DFT results

- Cd2OS (Pnma), neutral Cd_i, 32-atom cell, from the pure elements: PBEsol defect formation enthalpy ΔHf 1.7 eV
- ordered AgGaS0.5Se1.5 (C2), (100) surface, 5.4 Å film: SevenNet-l3i5 (machine-learned potential) surface energy 0.5 J/m^2
- Al4NiCoIr2 (P4/mmm), neutral O_i, 32-atom cell: r2SCAN average DOS within approximately ±0.4 eV of the Fermi level 0.275 states/eV per atom, spin polarization near the Fermi level 17.29 %, net spin magnetisation per cell 3.697 μB, maximum local spin moment 1.105 μB
- ordered In0.25Ga0.75P0.75As0.25 (Pm): HSE06 V/N 22 Å^3/atom
- LiNbO3-type ZnGeO3 (R3c), Na substituting for Zn, 1 in 8: r2SCAN+D3(BJ) substitution energy 1.6 eV
- GdP (gadolinium phosphide), thin (001)-oriented layer, about 8 Å thick: HSE06 total magnetic moment per atom 3.5 μ_B/atom
- ordered Ba0.5Sr0.5LaCuS3 (Amm2): TPSSh median energy of optical transitions 6.516 eV
- TiZrSi, thin (001)-oriented layer, about 7 Å thick (on the ordered crystal's own axes), with V for the outermost Zr: r2SCAN (remark: doubtful) total magnetic moment per atom 0.3 μ_B/atom
- HgNaPO4 (Cmcm), S_O (site 2 of 2), 1 in 16: HSE06 (remark: doubtful: it includes the strain energy of another functional's geometry) substitution energy 3.0 eV
- AlB2-type MgB2 (P6/mmm), Sn substituting for Mg, 1 in 24: LDA (remark: doubtful: it includes the strain energy of another functional's geometry) substitution energy 2.1 eV
- Cu2BaO2 (I41/amd), Rh_Cu, 1 in 12: PBEsol (remark: doubtful: it relaxed to a cell whose proportions differ from the given one's by over 8%) net spin magnetisation per cell 1.333 μB, maximum local spin moment 0.661 μB
- ULi2Te3 (C2/m), (010) surface, 19.1 Å film: PBEsol total magnetic moment per atom 0.3 μ_B/atom
- Al7Ag3 (C2/m), (110) surface, 8.7 Å film: HSEsol average DOS within approximately ±0.2 eV of the Fermi level 0.263 states/eV per atom
- BaCa2Mg9 (R-3m): MACE-MPA-0 (machine-learned potential) G_Hill 16.61 GPa, Hill Young's modulus EH 41.40 GPa, stiffness matrix element C11 47.64 GPa, stiffness matrix element C12 15.66 GPa, stiffness matrix element C13 16.50 GPa, stiffness matrix element C33 52.29 GPa
- VGeO4 (I-4): r2SCAN+D3(BJ) maximum local spin moment 0.798 μB
- WV2TiN2 (Imm2), (100) surface, 5.9 Å film: SCAN+rVV10 electron work function 4.0 eV